DFT results

Formula, Space group, System, observed, Functional, Result
magnesium zinc telluride Mg3ZnTe4, "P1, no. 1", -, -, r2SCAN+rVV10, ρ_calc 4.20 g/cm3; energy of cohesion 3.04 eV atom⁻¹
mercury cadmium oxide HgCd2O3, "R-3m, no. 166", -, -, DFT (r2SCAN), ρ_calc 8.68 g/cm3; energy relative to the most stable decomposition products 7 meV atom⁻¹; energy of cohesion 2.82 eV atom⁻¹
LaAu11Ga, C2/m, -, -, DFT (r2SCAN), ρ_calc 15.89 g/cm3; energy relative to the most stable decomposition products 19 meV atom⁻¹; energy of cohesion 3.67 eV atom⁻¹; DOS at the Fermi level 0.29 per eV per atom
InAsSe, "Pm, no. 6", -, -, r2SCAN+rVV10, ρ_calc 4.89 g/cm3; energy relative to the most stable decomposition products 71 meV atom⁻¹; energy of cohesion 3.19 eV atom⁻¹
Ag2GeTeS2, "Cc, no. 9", -, -, r2SCAN+rVV10, ρ_calc 5.42 g/cm3; energy relative to the most stable decomposition products 58 meV atom⁻¹; energy of cohesion 3.36 eV atom⁻¹
Gd-Ni-Bi compound Gd4Ni3Bi8, "P-4m2, no. 115", -, -, DFT (r2SCAN), ρ_calc 10.62 g/cm3; energy of cohesion 3.76 eV atom⁻¹; DOS at the Fermi level 0.50 per eV per atom
scandium(III) fluoride (ScF3), "P6/mmm, no. 191", -, ScF3 (Pm-3m): cohesive energy = 5.86 eV per atom (heats of formation); ScF3 (rhombohedral): density = 2.5 g/cm³, DFT (r2SCAN), ρ_calc 2.37 g/cm3; energy relative to the most stable decomposition products 9 meV atom⁻¹; energy of cohesion 5.91 eV atom⁻¹
iron aluminum tin oxide FeAl15Sn8O32, "P1, no. 1", -, -, DFT (r2SCAN), ρ_calc 4.03 g/cm3; energy relative to the most stable decomposition products 89 meV atom⁻¹; energy of cohesion 5.74 eV atom⁻¹
caesium hexafluorobismuthate (CsBiF6), "Fm-3m, no. 225", -, -, r2SCAN+rVV10, ρ_calc 3.13 g/cm3; energy relative to the most stable decomposition products 77 meV atom⁻¹; energy of cohesion 3.46 eV atom⁻¹
scandium telluride ScTe2, "P-3m1, no. 164", -, -, r2SCAN+rVV10, ρ_calc 5.50 g/cm3; energy relative to the most stable decomposition products 160 meV atom⁻¹; energy of cohesion 4.12 eV atom⁻¹; DOS at the Fermi level 0.60 per eV per atom
GaSbTe2, "R-3m, no. 166", -, -, r2SCAN+rVV10, ρ_calc 6.44 g/cm3; energy relative to the most stable decomposition products 136 meV atom⁻¹; energy of cohesion 2.84 eV atom⁻¹; DOS at the Fermi level 0.03 per eV per atom
Sn4TeSe3, Pm, -, -, r2SCAN+rVV10, ρ_calc 6.10 g/cm3; energy relative to the most stable decomposition products 14 meV atom⁻¹; energy of cohesion 3.47 eV atom⁻¹
ZnBeSi2As4, "I-4, no. 82", -, -, r2SCAN+rVV10, ρ_calc 4.47 g/cm3; energy relative to the most stable decomposition products 10 meV atom⁻¹; energy of cohesion 3.70 eV atom⁻¹
scandium tin oxide Sc2Sn3O9, "P6_3/mcm, no. 193", -, -, DFT (r2SCAN), ρ_calc 4.98 g/cm3; energy relative to the most stable decomposition products 335 meV atom⁻¹; energy of cohesion 5.34 eV atom⁻¹
Ag8GaAl7Te16, I-4, -, -, HSEsol, ρ_calc 5.52 g/cm3; energy relative to the most stable decomposition products 0 meV atom⁻¹
silver bismuth telluride Ag3BiTe4, "P-1, no. 2", -, -, r2SCAN+rVV10, ρ_calc 7.92 g/cm3; energy relative to the most stable decomposition products 36 meV atom⁻¹; energy of cohesion 2.85 eV atom⁻¹; DOS at the Fermi level 0.01 per eV per atom
calcium palladium phosphide CaPd2P2, "I4/mmm, no. 139", -, -, r2SCAN+rVV10, ρ_calc 6.35 g/cm3; energy relative to the most stable decomposition products -13 meV atom⁻¹; energy of cohesion 4.57 eV atom⁻¹; DOS at the Fermi level 0.35 per eV per atom
Cu2MgSn3S8, R-3m, no spin, "Cu2MgSn3S8 (cubic, Fd-3m): density = 4.49 g/cm³ (powder, calculated from X-ray cell)", DFT (r2SCAN), ρ_calc 4.47 g/cm3; energy of cohesion 3.70 eV atom⁻¹
Sr2Pt2In, C2/c, -, -, r2SCAN+rVV10, ρ_calc 9.12 g/cm3; energy relative to the most stable decomposition products -37 meV atom⁻¹; energy of cohesion 4.65 eV atom⁻¹; DOS at the Fermi level 0.34 per eV per atom
Ba3In4Bi4, Immm, -, -, r2SCANh, ρ_calc 7.20 g/cm3; energy relative to the most stable decomposition products 61 meV atom⁻¹
BiTeS, C2/m, -, -, r2SCAN+rVV10, ρ_calc 6.71 g/cm3; energy relative to the most stable decomposition products 53 meV atom⁻¹; energy of cohesion 2.99 eV atom⁻¹; DOS at the Fermi level 0.05 per eV per atom
Ca3Fe3N5, P-1, -, -, DFT (r2SCAN), ρ_calc 4.07 g/cm3; energy relative to the most stable decomposition products -60 meV atom⁻¹; energy of cohesion 4.75 eV atom⁻¹
rhombohedral Sb2Te3, R-3m, -, density = 6.5 g/cm³ (rhombohedral), r2SCAN+U+rVV10, ρ_calc 6.33 g/cm3; energy relative to the most stable decomposition products -36 meV atom⁻¹
BiSmO2Br2, "P4mm, no. 99", -, -, r2SCAN+rVV10, ρ_calc 7.49 g/cm3; energy relative to the most stable decomposition products 0 meV atom⁻¹
HfSe2S, "P2_1/m, no. 11", -, -, r2SCAN+D4, ρ_calc 6.78 g/cm3; energy relative to the most stable decomposition products -3 meV atom⁻¹
TlSe-type indium(II) telluride, -, -, density = 6.29 g/cm³ (tetragonal), r2SCAN+rVV10, ρ_calc 6.28 g/cm3; energy relative to the most stable decomposition products 67 meV atom⁻¹; energy of cohesion 2.95 eV atom⁻¹; DOS at the Fermi level 0.02 per eV per atom
strontium vanadium oxide SrV4O10, "P-1, no. 2", -, -, r2SCAN+U, ρ_calc 3.89 g/cm3; energy relative to the most stable decomposition products -8 meV atom⁻¹
zirconium telluride Zr3Te2, "I4/mmm, no. 139", -, -, r2SCAN+D4, ρ_calc 6.75 g/cm3; energy relative to the most stable decomposition products 37 meV atom⁻¹; DOS at the Fermi level 0.37 per eV per atom
Al35As36P, P-3m1, -, -, DFT (r2SCAN), ρ_calc 4.69 g/cm3; energy relative to the most stable decomposition products 328 meV atom⁻¹; energy of cohesion 3.51 eV atom⁻¹; DOS at the Fermi level 0.12 per eV per atom
yttrium tin nitride Y4SnN3, "P6_3/mmc, no. 194", -, -, DFT (r2SCAN), ρ_calc 6.08 g/cm3; energy relative to the most stable decomposition products 35 meV atom⁻¹; energy of cohesion 5.91 eV atom⁻¹; DOS at the Fermi level 0.16 per eV per atom
Ba-Rh-In compound BaRhIn2, "Cmcm, no. 63", -, -, DFT (r2SCAN), ρ_calc 7.46 g/cm3; energy relative to the most stable decomposition products -13 meV atom⁻¹; energy of cohesion 3.66 eV atom⁻¹; DOS at the Fermi level 0.44 per eV per atom
Fe-Co compound FeCo6, "R-3, no. 148", -, -, DFT (r2SCAN), ρ_calc 8.88 g/cm3; energy relative to the most stable decomposition products 59 meV atom⁻¹; energy of cohesion 4.72 eV atom⁻¹; DOS at the Fermi level 0.73 per eV per atom